Computed values

ZrK2O3 [P63/mcm, hexagonal] | r2SCAN | net spin moment 0.00 μ_B/atom
CaCsP [R-3m, rhombohedral], (0001) facet | r²SCAN+rVV10 | valence band maximum below the vacuum level 1.55 eV
+0.5%-strained InP with Zn doping of 1×10¹⁵ cm⁻³ | VASP (r²SCAN) (remark: the next with an even envelope) | spacing to the next energy level 23.2 meV
AlOCl [Pmmn, orthorhombic], (001) facet | r²SCAN+D4 | valence band maximum below the vacuum level 8.22 eV
α-GeTe [R3m] | r²SCAN+rVV10 | net spin moment 0.00 μ_B/atom
ZnRbCsO2 [C2/m, monoclinic] | r2SCAN | theoretical minimum direct band gap 2.69 eV
Ba2Ag2O3 [C2/m] | PBEsol with ACBN0's U's | average p-shell U value of the most electronegative anion from the ACBN0 functional 4.6 eV
AlGaSb2 strained by +0% and capped with Al2In2As3Sb, cation layer first | VASP (PBE) (remark: positive if it keeps its carrier in the second material) | valence band offset (VBO) 0.269 eV | conduction-band offset ΔEc -0.475 eV
Mg(pyz)2(NbOF5) under +0.65% strain | r²SCAN-D4 | CO2 binding energy (BE) 49.0 kJ mol⁻¹ | C2H2 binding energy (BE) 51.0 kJ mol⁻¹ | binding energy E_bind for Xe 29.6 kJ mol⁻¹
LiMgCl3 [P3m1] | r²SCAN+rVV10 | ΔEf -2.12 eV per atom
TlPd2Ba3 [P-3m1, trigonal], (11-20) facet | r2SCAN | vacuum work function 2.29 eV
AgCuZnBr4 [Pc] | PBEsol | ΔEf -0.51 eV per atom